crystal  symmetry  theory  result
Y5Ru2  C2/c  r²SCAN  (ρλ)_max (worst transport axis) 42.3 ×10⁻¹⁶ Ω m²
Au2ZnSn  Pmmn  r²SCAN  (ρλ)_max (worst transport axis) 13.7 ×10⁻¹⁶ Ω m²
Mn5Rh6As  Immm  r²SCAN  (ρλ)_max (worst transport axis) 21.5 ×10⁻¹⁶ Ω m²; transport spin polarization 45 %
CaPtSb  P-6m2  r²SCAN  (ρλ)_max (worst transport axis) 16.5 ×10⁻¹⁶ Ω m²
Pd5Ag2Sb  I4/mmm  r²SCAN  (ρλ)_max (worst transport axis) 15.5 ×10⁻¹⁶ Ω m²
Nb2NiP  P21/m  r²SCAN  (ρλ)_max (worst transport axis) 23.2 ×10⁻¹⁶ Ω m²
Pd6SiBi2  Immm  r²SCAN  (ρλ)_max (worst transport axis) 26.1 ×10⁻¹⁶ Ω m²
Pd8Sn2P  C2/m  r²SCAN  (ρλ)_max (worst transport axis) 28.3 ×10⁻¹⁶ Ω m²
CuCo3Pd2Se8  R3m  r²SCAN  (ρλ)_max (worst transport axis) 25.5 ×10⁻¹⁶ Ω m²
Ce2TiReN6  P21/c  r²SCAN  (ρλ)_max (worst transport axis) 26.9 ×10⁻¹⁶ Ω m²
Rh3PdB2  Pm  r²SCAN  (ρλ)_max (worst transport axis) 14.3 ×10⁻¹⁶ Ω m²
La2Pd4CuSn3  P-4m2  r²SCAN  (ρλ)_max (worst transport axis) 23.9 ×10⁻¹⁶ Ω m²
CrFe2PtN  P4/mmm  r²SCAN  (ρλ)_max (worst transport axis) 17.9 ×10⁻¹⁶ Ω m²; transport spin polarization 4 %
MgPd2Al3  P6/mmm  r²SCAN  (ρλ)_max (worst transport axis) 27.4 ×10⁻¹⁶ Ω m²
PdGe3Te4  Imm2  r2SCAN+rVV10  (ρλ)_max (worst transport axis) 29.7 ×10⁻¹⁶ Ω m²
Sr3Ni2Sn4  C2/m  r²SCAN  (ρλ)_max (worst transport axis) 43.4 ×10⁻¹⁶ Ω m²
HfNi14Ga  P4/mmm  r²SCAN  (ρλ)_max (worst transport axis) 15.8 ×10⁻¹⁶ Ω m²; transport spin polarization 49 %
Mg2Pt3Ge  P63/mmc  r²SCAN  (ρλ)_max (worst transport axis) 25.9 ×10⁻¹⁶ Ω m²
CaPd4Al8  I4/mmm  r²SCAN  (ρλ)_max (worst transport axis) 22.0 ×10⁻¹⁶ Ω m²
ZrMoCr  Imma  r²SCAN  (ρλ)_max (worst transport axis) 39.8 ×10⁻¹⁶ Ω m²
MnGeOS  P4/nmm  r²SCAN  (ρλ)_max (worst transport axis) 101 ×10⁻¹⁶ Ω m²
ScPt6Zn5  Cmmm  r²SCAN  (ρλ)_max (worst transport axis) 21.2 ×10⁻¹⁶ Ω m²
La2Mo2N5  P4/mmm  r²SCAN  (ρλ)_max (worst transport axis) 30.2 ×10⁻¹⁶ Ω m²
Ca2Ag3ZnGa4  P-4m2  r²SCAN  (ρλ)_max (worst transport axis) 15.7 ×10⁻¹⁶ Ω m²